Simulation summary

1. triclinic C₁₄H₂₆N₄O₈S (space group P1): r2SCAN+rVV10 hole effective mass at 8° from the b axis 24 m_e
2. monoclinic C₁₂H₁₈N₄Se₂ (space group C2/c): r2SCAN+rVV10 hole effective mass at 19° from the c axis 1.4 m_e, hole effective mass at 19° from the normal to the bc plane 3.0 m_e, hole effective mass along the b axis 4.1 m_e
3. triclinic C₂₂H₁₆Cd₂N₆O₈ (space group P1̄): r2SCAN+rVV10 mh* (12° from a) 4.2 m_e, hole effective mass at 13° from the c* axis 6.8 m_e
4. monoclinic Lu₅Re₂O₁₂ (space group C2/m): r2SCAN meta-GGA hole effective mass along the b axis 0.71 m_e, mh* (4° from a) 9.2 m_e, hole effective mass at 4° from the c* axis 46 m_e
5. trigonal Ba₃SrNb₂O₉ (space group P3̄m1): r2SCAN meta-GGA ab-plane hole mass 2.6 m_e, hole effective mass along [001] 9.1 m_e
6. tetragonal K₆FeBr₈ (space group I4/mmm): r2SCAN+U+rVV10 ab-plane hole mass 46 m_e, hole effective mass along [001] 31 m_e
7. orthorhombic KNpO₃ (space group Pnma): r2SCAN meta-GGA hole effective mass along a 8.8 m_e, hole effective mass along the b axis 11 m_e, hole effective mass along [001] 17 m_e
8. monoclinic K₂Sn₂S₅ (space group C2/c): r2SCAN+rVV10 hole effective mass at 11° from the c axis 0.60 m_e, hole effective mass at 11° from the normal to the bc plane 3.7 m_e, hole effective mass along the b axis 5.5 m_e
9. hexagonal Lu₂O₂Se (space group P6₃/mmc): r2SCAN meta-GGA ab-plane hole mass 0.64 m_e, hole effective mass along [001] 4.8 m_e
10. orthorhombic CaNb₃O₆ (space group Immm): r2SCAN meta-GGA hole effective mass along the b axis 0.94 m_e, hole effective mass along a 1.9 m_e, hole effective mass along [001] 8.4 m_e
11. monoclinic C₄H₈Cl₂O (space group C2/c): r2SCAN+rVV10 hole effective mass along the b axis 6.2 m_e, hole effective mass at 18° from the normal to the bc plane 16 m_e
12. monoclinic C₁₄H₁₃N₃O (space group P2₁): r2SCAN+rVV10 hole effective mass along the b axis 2.8 m_e, mh* (7° from a) 4.5 m_e, hole effective mass at 7° from the c* axis 26 m_e
13. orthorhombic Li₂AgSnF₈ (space group Cmmm): r2SCAN meta-GGA hole effective mass along a 1.8 m_e
14. monoclinic Li₂Ba₂USe₅ (space group C2/m): r2SCAN+rVV10 hole effective mass along the b axis 0.61 m_e, hole effective mass along a 4.9 m_e
15. monoclinic KNaV₄O₉·2H₂O (space group C2/c): r2SCAN+U hole effective mass along [001] 4.2 m_e
16. PdF2 (space group P21/c): r2SCAN+rVV10 mh* (7° from a) 1.8 m_e, hole effective mass at 7° from the c* axis 3.5 m_e, hole effective mass along the b axis 6.2 m_e
17. Sr4Zr4O11 (space group Pm): r2SCAN meta-GGA hole effective mass at 37° from the normal to the bc plane 0.30 m_e, hole effective mass along the b axis 0.39 m_e, hole effective mass at 37° from the c axis 0.48 m_e
18. orthorhombic RbCeF₄ (space group Pnma): r2SCAN+U hole effective mass along the b axis 19 m_e
19. KTaTeO6 (space group P-31c): r2SCAN meta-GGA ab-plane hole mass 6.5 m_e, hole effective mass along [001] 18 m_e
20. monoclinic GaCl₄ (space group C2/m): r2SCAN+rVV10 hole effective mass along the b axis 2.7 m_e, hole effective mass along a 2.8 m_e, hole effective mass mh* normal to the (001) plane 35 m_e
21. rhombohedral Cs₂SrCu₂H₆ (space group R3̄m): r2SCAN meta-GGA ab-plane hole mass 5.1 m_e, hole effective mass along [001] 14 m_e
22. monoclinic TlAu₃O₆ (space group C2/m): r2SCAN+rVV10 hole effective mass at 8° from the c* axis 1.0 m_e, mh* (8° from a) 1.4 m_e, hole effective mass along the b axis 1.7 m_e
23. monoclinic CaMnSi₂O₆ (space group C2/c): r2SCAN+U hole effective mass along a 3.2 m_e, hole effective mass along the b axis 3.8 m_e
24. monoclinic Na₃Sr₂TaO₆ (space group C2/m): r2SCAN meta-GGA hole effective mass along a 3.3 m_e, hole effective mass along the b axis 3.5 m_e, hole effective mass mh* normal to the (001) plane 18 m_e
25. CsCoRe2O8 (space group C2/m): r2SCAN+U hole effective mass along the b axis 2.8 m_e, hole effective mass along a 3.4 m_e
26. monoclinic C₆H₁₄F₄HfN₂O₂ (space group C2/c): r2SCAN+rVV10 hole effective mass at 2° from the c* axis 7.2 m_e, hole effective mass along the b axis 20 m_e, mh* (2° from a) 33 m_e
27. monoclinic K₂NiRh₂Se₆ (space group C2/m): r2SCAN meta-GGA mh* (5° from a) 2.8 m_e, hole effective mass along the b axis 3.0 m_e, hole effective mass at 5° from the c* axis 15 m_e
28. Zr2ON2 (space group P1): r2SCAN meta-GGA effective hole mass at 39 degrees from the direction perpendicular to the a–c plane 0.95 m_e, hole effective mass at 23° from the c* axis 2.0 m_e, mh* (39° from a) 5.0 m_e
29. trigonal CsPu(PO₄)₂ (space group P3̄): r2SCAN meta-GGA ab-plane hole mass 5.0 m_e, hole effective mass along [001] 6.8 m_e
30. tetragonal CoPtTeO₆ (space group P4₂nm): r2SCAN+U ab-plane hole mass 15 m_e, hole effective mass along [001] 6.7 m_e
31. triclinic C₃₀H₃₂N₂ (space group P1̄): r2SCAN+rVV10 mh* (4° from a) 27 m_e
32. monoclinic BaGa₂GeSe₆ (space group C2/c): r2SCAN+rVV10 hole effective mass at 2° from the normal to the bc plane 0.81 m_e, hole effective mass along the b axis 0.95 m_e, hole effective mass at 2° from the c axis 7.3 m_e